First-principles data

| Crystal | Space group | Case | Theory | Result |
|---|---|---|---|---|
| PdNiSn4 | R-3m | at the lattice parameters of CoNiSn4 | DFT-HSE06 | density of states within about 0.2 eV of the Fermi level 0.280 states/eV per atom |
| CsCl-type ZnMn | - | at the lattice parameters of TaMn | DFT-PBEsol | magnetic moment 1.49 μB/atom |